Calculated properties

Calculations on AuIn3O6 (P-1) with TASK yield a computed excess of the least direct gap over the band gap in TASK of 0.10 eV. Calculations on Pd1 Pt2 Sc4 (R3̄m) with r2SCAN yield a volume of 19.5 Å³ per atom. Calculations on Ta₄AlC₃ MAX phase with r2SCAN yield a bulk modulus of 248 GPa. In experiments on it, the bulk modulus is 261 GPa (high-pressure X-ray diffraction). Calculations on SrO(100) covered by Cu₃VS₄(100) with r2SCAN+rVV10 with HSE06 band edges yield a valence offset (film less substrate) of 0.443 eV and a conduction offset (film less substrate) of -2.33 eV. Calculations on AgI(110) on Si(110), coincidence cell 3 with r2SCAN+rVV10 yield a work of separation of 1.01 J/m², a shortest distance across of 2.45 Å and an interface dipole of -0.0358 eV. Calculations on CuInS₂(110) covered by Na₂S(110) with r2SCAN+rVV10 with HSE06 band edges yield a valence offset (film less substrate) of -1.12 eV and a conduction offset (film less substrate) of 1.28 eV. Calculations on a bilayer with PbO on top of BiOI with r2SCAN+rVV10 with HSE06 band edges yield an electron barrier from the lower sheet into the upper of 2.93 eV. Calculations on As₂Te₃(001) covered by CaPtF₆(011̄2) with r2SCAN+rVV10 with HSE06 band edges yield a valence offset (film less substrate) of -3.78 eV and a conduction offset (film less substrate) of 0.206 eV. Calculations on In0.25Ga0.75Sb/InP0.3125Sb0.6875 on In0.25Ga0.75Sb(001) with HSE06+SOC yield a hole barrier from the first layer into the second of 0.0765 eV and a computed first layer's gap of 0.320 eV. Calculations on the corundum-type Al₂O₃(011̄2)/Cu(111) interface with r2SCAN+rVV10 with HSE06 band edges yield an electron barrier of 4.11 eV. When Cu on Al2O3 (amorphous) is measured, the Schottky barrier for electrons is 3.6 eV (ALD film on (100) Si, not crystallized, internal photoemission). Calculations on Mg₂Sn(111) covered by KNbO₃(100), coincidence cell 2 with r2SCAN+rVV10 with HSE06 band edges yield a valence offset (film less substrate) of -3.63 eV and a conduction offset (film less substrate) of -0.383 eV. With HSE06+SOC, we obtain for an InP/ZnₓMg₁₋ₓSe (x = 0.3125) heterostructure grown on InP(110) (remark: this method failed a lab check: barrier for electrons) an electron barrier from the first layer into the second of 0.526 eV. Calculations on a film of Mo₃Si on AlP(110) with r2SCAN with HSE06 band edges (remark: this method failed a lab check: a barrier's change between two contacts on one III–V crystal; this method failed a lab check: a barrier's change between two nitrides or other such compounds on Si or Ge) yield an electron barrier of 0.641 eV and a hole barrier of 1.62 eV. Calculations on AlInP₂(112) [zincblende (110)] covered by Rb₂Se(110) with r2SCAN+rVV10 with HSE06 band edges yield a valence offset (film less substrate) of -0.955 eV and a conduction offset (film less substrate) of -0.511 eV. Calculations on Ti(0001) on hexagonal NbN(101̄0), coincidence cell 2 with r2SCAN+rVV10 yield a work of separation of 4.86 J/m², a shortest distance across of 1.89 Å and a contact potential of -0.932 eV. With r2SCAN+rVV10 with HSE06 band edges, we obtain for the CuSe₂(101)/RbCl(110) interface (remark: this method failed a lab check: a barrier's change between two metals on one substrate) an electron barrier of 4.14 eV and a hole barrier of 2.15 eV.